Calculated properties

| crystal | space group | case | method | remark | result |
|---|---|---|---|---|---|
| Q³ α-cristobalite SiO2(101) surface (4.9 SiOH nm⁻²) | - | band of the Si-O stretch of OH bonded to Hf and Si (one mode per cell) at the reacting site after the step O-Hf(OMe)3* + H2O → O-Hf(OH)(OMe)2* + MeOH (earlier: Hf(OMe)4 monomer binds at O-H and loses OMe as MeOH), lateral cell size 1.6 nm² | rev-vdW-DF2 | not checked against measurements; the product may have lower forms | IR intensity per cell with the field normal to the surface 56 km/mol |
| ordered Hf0.5Zr0.5O2 | Pc | pair made of Al substituting for Zr and a H interstitial defect (Al_Zr–H_i), net spin moment: 1 μB for charge +1, 0 μB for charge 0 | DD-r2SCAN | the same atoms are lower as another defect; the host also self-traps holes; such values missed their lab check | optical ionization energy (vertical) for hole detrapping from charge +1 2.37 eV |
| O interstitial near the amorphous HfO2/amorphous Al2O3 interface | - | located 3.1 Å from interface 1 within a-HfO2, at q = +2 bonded to 2 Hf + 1 O, at q = -2 bonded to 3 Hf, E_F at the amorphous HfO2 VBM, vs molecular O2 | HISS | one site in one model; not checked against measurements | defect formation energy in charge state +1 -0.35 eV |
| wurtzite GaN | P63mc | As on N's site next to Fe on Ga's site, charge +2, spin 5/2, about Cs symmetry, nucleus: Ga with 4 N at 1.93 to 1.96 Å, 3.29 Å from the atom with the most spin, mean of 2 alike | DD-PBE0 on HSE06 geometries | a state with opposed spins is lower; not HSE06's ground state | ⁶⁹Ga quadrupole coupling constant -8.44 MHz; Voronoi atomic spin population ρ 0.010 electrons |
| pristine (0001) facet of β-phase Si3N4 | - | surface Si atom (bonded to 3 N, and to Cl of the adsorbate; 0.3 Å below the adsorbate-free surface's top heavy atom) beside reacted SiHCl3 (split into Cl2HSi (on N and Si) and Cl (on Si)), 0.67 nm⁻² coverage | HSE06 ΔSCF on r2SCAN+rVV10 geometries | its lab check passed, but had no case like this; the surface is metastable, as it has a lower form; other products may be lower | E_B(Si 2p3/2) (adsorbate-free surface E_vac = 0, calibrated to one experimental line) 107.40 eV; Si 2p3/2 CLS relative to the substrate component 0.59 eV |
| HfSiO4 | I41/amd | interstitial Be, in the lowest form on its migration path | hybrid DFT (HSE06) | not checked against measurements | Ω_rel for q = +2 with E_F at the valence-band maximum 3.8 Å^3; trace of the relaxation volume tensor for q = +2, E_F at the CBM 11.7 Å^3 |
| a-In-Ga-O (cation ratio In:Ga = 1:5) | - | Ga atom (neighbours O at 1.78, 1.83 and 1.90 Å; nearest metal Ga at 3.19 Å; 1.88 Å from the defect) at an O vacancy (charge +1; the missing O was bonded to 3 Ga; nearest metals Ga at 1.9 Å, Ga at 2.0 Å, Ga at 2.4 Å, Ga at 2.9 Å and In at 3.7 Å) | LAK on r2SCAN geometries | not checked against measurements; a learned potential made the glass; the isotropic part lacks core polarization; this form is never the stable one in HSE06 | ⁶⁹Ga Fermi-contact hyperfine constant 614 MHz; smallest-magnitude principal value of the ⁶⁹Ga hyperfine tensor 572 MHz; ⁶⁹Ga hyperfine coupling A_yy (intermediate-magnitude principal value) 575 MHz; gallium-69 principal hyperfine parameter A of largest magnitude 697 MHz |
| ferroelectric Pca2_1 HfO2(001) film sandwiched between W(110) electrodes under short-circuit conditions | - | 8 cation planes thick, bcc W strained to fit the film, abrupt single-domain model, polarization counted from cubic fluorite, with 1/2 O added for each outermost cation at its top interface | PBEsol on r2SCAN+rVV10 geometries | not checked against measurements; such voltages were far off in lab checks, mostly with the wrong sign | built-in potential V_bi (n-type Schottky barrier at the top electrode minus that at the bottom, at D = 0) -0.01 V |